Simulation summary

According to DFT (r2SCAN), Rh3Mg2Ce in P-3m1 has a Bader partial charge averaged over Ce sites of 1.25 e, a Bader partial charge averaged over Mg sites of 1.57 e and a Bader partial charge averaged over Rh sites of -1.46 e.

According to DFT (r2SCAN), RhRuMn2 in P4/mmm has a Bader partial charge averaged over Mn sites of 0.76 e, a Bader partial charge averaged over Ru sites of -0.68 e and a Bader partial charge averaged over Rh sites of -0.83 e.

At the DFT (r2SCAN) level, Al3ScN4 in Cm shows a Bader partial charge averaged over Sc sites of 1.87 e, a Bader partial charge averaged over Al sites of 2.48 e and a Bader partial charge averaged over N sites of -2.32 e.

At the DFT (r2SCAN) level, LuAg2NaF8 in I422 shows a Bader partial charge averaged over Na sites of 0.92 e, a Bader partial charge averaged over Ag sites of 1.27 e, a Bader partial charge averaged over Lu sites of 2.39 e and a Bader partial charge averaged over F sites of -0.73 e.

According to DFT (r2SCAN), Zn7Au4Mn in P-1 has a Bader partial charge averaged over Mn sites of 0.61 e, a Bader partial charge averaged over Au sites of -0.71 e and a Bader partial charge averaged over Zn sites of 0.32 e.

According to r²SCAN+rVV10, Zn2InSb2 in I4/mmm has a Bader partial charge averaged over Zn sites of 0.22 e, a Bader partial charge averaged over In sites of 0.47 e and a Bader partial charge averaged over Sb sites of -0.45 e.

According to DFT (r2SCAN), Ga2FeTi8 in Immm has a Bader partial charge averaged over Ti sites of 0.75 e, a Bader partial charge averaged over Fe sites of -2.36 e and a Bader partial charge averaged over Ga sites of -1.82 e.

According to DFT (r2SCAN), Ba2YF7 in C2/c has a Bader partial charge averaged over Ba sites of 1.72 e, a Bader partial charge averaged over Y sites of 2.42 e and a Bader partial charge averaged over F sites of -0.84 e.